First-principles data

Calculations on ZrCl4 on the bare titanium (0001) surface (coverage 0.84 × 10¹⁴ cm⁻², molecular state) with r²SCAN+rVV10 (remark: partly dissociated, with a bond stretched by over 18%; may include a change of the slab's magnetic state; the slab's magnetism is unchecked; the slab's magnetism is probably much exaggerated; at best metastable, as a reacted form is lower in r2SCAN+rVV10) yield a d_min(Zr_ads-Ti_surf) of 2.53 Å, a d_min(Cl_ads-Ti_surf) of 2.45 Å and a maximum change in Zr–Cl bond length upon adsorption of 0.439 Å.